First-principles data

* amorphous Si3N4 with 4.3 NH2 and 4.3 NH per nm², reaction N-H* + Hf(NMe2)4 → N-Hf(NMe2)3* + HNMe2 (Hf(NMe2)4 = tetrakis(dimethylamido)hafnium) at a full inhibitor layer of benzotriazole (bound by benzotriazole + NH2* → C6H4N3* + NH3; 3.4 per nm²), 1.16 nm² cell, gas at 10 Pa: transition-state theory on optB88-vdW//r2SCAN+rVV10 (remark: not checked against measurements; from a constrained structure, not a true saddle; its edge-sharing tetrahedra may be unusually reactive; one patch of a glass that a learned potential made; the final products' energy is unknown; the slab has a lower form; with estimated vibrations) log10 of the net turnover frequency in s⁻¹ at 150 °C, neglecting competing reactions -45.2, log10 of the net turnover frequency in s⁻¹ at 250 °C, neglecting competing reactions -37.8, log10 of the net turnover frequency in s⁻¹ at 350 °C, neglecting competing reactions -32.8
* amorphous SiO2 film surface with an areal OH density of 4.1/nm², reaction iPrOH → OiPr* + H* (by O-H scission, opening one of the surface's Si-O bonds; iPrOH = isopropanol), 1.45 nm² periodic slab, gas held at 10 Pa: transition-state theory on rev-vdW-DF2//r2SCAN+rVV10 (remark: this method missed its lab check on sticking probabilities; a higher saddle may lie on the way; a lower path may exist; one patch of a glass that a learned potential made; the product can fall back, so it assumes a further step that takes 1 s; the slab has a lower form; with estimated vibrations) log10 of the net turnover frequency in s⁻¹ at 150 °C, neglecting competing reactions -4.5, log10 of the net turnover frequency in s⁻¹ at 250 °C, neglecting competing reactions -5.9, log10 of the net turnover frequency in s⁻¹ at 350 °C, neglecting competing reactions -7.1, log10 of the net turnover frequency in s⁻¹ at 450 °C, neglecting competing reactions -7.9
* amorphous HfO2 with 6.7 OH per nm², reaction O-H* + Ru(cymene)(chd) → O-Ru(chd)(cymene·H)* (Ru(cymene)(chd) = (1,3-cyclohexadiene)(p-cymene)ruthenium), 1.19 nm² cell, gas at 10 Pa: transition-state theory on ωB97M-V//r2SCAN+rVV10 (remark: r2SCAN+rVV10 missed its lab check on sticking probabilities; a lower path may exist; one patch of a glass that a learned potential made; the product can fall back, so it assumes a further step that takes 1 s; with estimated vibrations) log10 of the net turnover frequency in s⁻¹ at 150 °C, neglecting competing reactions -19.2, log10 of the net turnover frequency in s⁻¹ at 250 °C, neglecting competing reactions -16.1, log10 of the net turnover frequency in s⁻¹ at 350 °C, neglecting competing reactions -15.8, log10 of the net turnover frequency in s⁻¹ at 450 °C, neglecting competing reactions -15.9
* bare C54-TiSi2(001), reaction Mo(NtBu)2(NMe2)2 → Mo(NtBu)2(NMe2)* + NMe2* (Mo(NtBu)2(NMe2)2 = bis(tert-butylimido)bis(dimethylamido)molybdenum), 1.57 nm² cell, gas at 10 Pa: transition-state theory on r2SCAN+rVV10 (remark: this method missed its lab check on sticking probabilities; an upper limit; includes a rearrangement of the surface; no saddle was found; other bonds change too; the adsorbed molecule has a nearly broken bond; the slab has a lower form) log10 of the net turnover frequency in s⁻¹ at 150 °C, neglecting competing reactions 4.2, log10 of the net turnover frequency in s⁻¹ at 250 °C, neglecting competing reactions 4.1, log10 of the net turnover frequency in s⁻¹ at 350 °C, neglecting competing reactions 4.1, log10 of the net turnover frequency in s⁻¹ at 450 °C, neglecting competing reactions 4.0
* Ru(0001) (clean surface), reaction MoO2Cl2 → MoOCl2* + O* at a full inhibitor layer of 3-hexyne (bound by hexyne → C6H9* + ½ H2; 3.2 per nm²), 1.57 nm² periodic slab, gas held at 10 Pa: transition-state theory on optB88-vdW//r2SCAN+rVV10 (remark: not checked against measurements; from a constrained structure, not a true saddle; the inhibitors move aside, over an unknown barrier; the product can fall back, so it assumes a further step that takes 1 s; the top may be a constrained point on the way into the layer; with estimated vibrations) log10 of the net turnover frequency in s⁻¹ at 250 °C, neglecting competing reactions -9.1, log10 of the net turnover frequency in s⁻¹ at 400 °C, neglecting competing reactions -10.1, log10 of the net turnover frequency in s⁻¹ at 550 °C, neglecting competing reactions -10.7
* bare Mo(110), reaction Mo(NtBu)2(NMe2)2 → Mo(NtBu)(NMe2)2* + NtBu* (Mo(NtBu)2(NMe2)2 = bis(tert-butylimido)bis(dimethylamido)molybdenum) at a full inhibitor layer of (dimethylamino)trimethylsilane (bound by SiMe3(NMe2) → SiC5H14N* + ½ H2; 2.0 per nm²), less one molecule per cell,, 1.54 nm² cell, gas at 10 Pa: transition-state theory on optB88-vdW//r2SCAN+rVV10 (remark: not checked against measurements; the inhibitors move aside, over an unknown barrier; the product can fall back, so it assumes a further step that takes 1 s; with estimated vibrations) log10 of the net turnover frequency in s⁻¹ at 150 °C, neglecting competing reactions 1.6, log10 of the net turnover frequency in s⁻¹ at 250 °C, neglecting competing reactions 1.3, log10 of the net turnover frequency in s⁻¹ at 350 °C, neglecting competing reactions 1.1
* Cu(111) (clean surface), reaction phenol → C6H5O* + H* (by C-H scission), 0.88 nm² periodic slab, gas held at 10 Pa: transition-state theory on optB88-vdW//r2SCAN+rVV10 (remark: r2SCAN+rVV10 missed its lab check on sticking probabilities; assumes that the H is carried off; with estimated vibrations) log10 of the net turnover frequency in s⁻¹ at 150 °C, neglecting competing reactions -8.5, log10 of the net turnover frequency in s⁻¹ at 250 °C, neglecting competing reactions -7.0, log10 of the net turnover frequency in s⁻¹ at 350 °C, neglecting competing reactions -5.9, log10 of the net turnover frequency in s⁻¹ at 450 °C, neglecting competing reactions -5.0
* amorphous Al2O3 film surface with an areal OH density of 7.2/nm², reaction C5H9O2* + H* → tBuCOOH at a full inhibitor layer of pivalic acid (bound by tBuCOOH + OH* → C5H9O2* + H2O; 3.6 per nm²), simulation cell cross-section 1.11 nm²: transition-state theory on optB88-vdW//r2SCAN+rVV10 (remark: r2SCAN+rVV10 missed its lab check on layers' densities and losses; one patch of a glass that a learned potential made; the loss may only thin the layer; the slab has a lower form) log10 of the net turnover frequency in s⁻¹ at 150 °C, neglecting competing reactions -0.2, log10 of the net turnover frequency in s⁻¹ at 250 °C, neglecting competing reactions 3.5, log10 of the net turnover frequency in s⁻¹ at 350 °C, neglecting competing reactions 5.9, log10 of the net turnover frequency in s⁻¹ at 450 °C, neglecting competing reactions 7.6
* W(110) (clean surface), reaction [C2H3O2]* + Mo(PhEt)2 → [C2H3O2]Mo(PhEt)* + PhEt (Mo(PhEt)2 = bis(ethylbenzene)molybdenum) at a full inhibitor layer of acetic acid (bound by AcOH → C2H3O2* + ½ H2; 7.4 per nm²), 1.48 nm² periodic slab, gas held at 10 Pa: transition-state theory on r2SCAN+rVV10 (remark: not checked against measurements; from a constrained structure, not a true saddle; with estimated vibrations) log10 of the net turnover frequency in s⁻¹ at 150 °C, neglecting competing reactions -16.2, log10 of the net turnover frequency in s⁻¹ at 250 °C, neglecting competing reactions -13.7, log10 of the net turnover frequency in s⁻¹ at 350 °C, neglecting competing reactions -11.9
* clean TiN(100), reaction [C2H3O2]* + MoF6 → F* + [C2H3O2]MoF5* at a full inhibitor layer of acetic acid (bound by AcOH → C2H3O2* + ½ H2; 5.6 per nm²), 1.78 nm² periodic slab, gas held at 10 Pa: transition-state theory on rev-vdW-DF2//r2SCAN+rVV10 (remark: not checked against measurements; each molecule is taken to wait as the bound ion; from a constrained structure, not a true saddle; its electronic state is in doubt; the adsorbed precursor is ionized, so this holds only at about one per cell; the product can fall back, so it assumes a further step that takes 1 s; with estimated vibrations) log10 of the net turnover frequency in s⁻¹ at 250 °C, neglecting competing reactions -3.9, log10 of the net turnover frequency in s⁻¹ at 400 °C, neglecting competing reactions -5.1, log10 of the net turnover frequency in s⁻¹ at 550 °C, neglecting competing reactions -6.5